Computed values

compound; case; functional; remark; result
one W atom on free-standing pristine monolayer 1H-MoS2, at 2% biaxial tension; where it lands; r2SCAN+rVV10; -; "Hirshfeld moment on W 0.00 Bohr magnetons; total magnetic moment 0 Bohr magnetons; shortest W-S distance 2.29 Å"
one W atom on free-standing monolayer 1T-HfSe2 with two Se vacancies, one in each face and as close as they can be; at the transition state for passing through; r2SCAN+rVV10; the spin state depends on the k-mesh; "Hirshfeld moment on W 0.77 Bohr magnetons; total magnetic moment 2 Bohr magnetons"